Task: estimate the DFT-r2SCAN result for a neutral S-on-Se antisite (next to 3 Ti) in TiMoS2Se2 in P3m1 (24-atom cell) (remark: doubtful).
Answer: density of states within about 0.4 eV of the Fermi energy 0.198 states/eV per atom